Computed values

glassy InGaZnO$_{4}$, O atom (bonded to 2 In and 1 Ga; to 2 In, 1 Ga and 1 Zn without the defect; 2.59 Å from the defect) at an O vacancy (charge 0; the missing O was bonded to 2 In, 1 Ga and 1 Zn; nearest metals In at 2.1 Å, Zn at 2.2 Å, In at 2.3 Å, Ga at 2.4 Å and Zn at 3.3 Å) | HSE06 on r2SCAN geometries (remark: such values missed their lab check; a learned potential made the glass; the sign means little, as η is near 1) | ¹⁷O C_Q 3.28 MHz
B$_{2}$H$_{6}$ adsorbed on α-quartz SiO$_{2}$(0001) with 9.7 × 10¹⁴ geminal silanols per cm², coverage 0.70 × 10¹⁴ cm⁻², molecular state | HSE06-D3//r2SCAN+rVV10 (remark: the same calculation in r2SCAN+rVV10 missed its lab check) | adsorption energy, defined as E(adsorbate/surface) − E(surface) − E(free adsorbate) -0.24 eV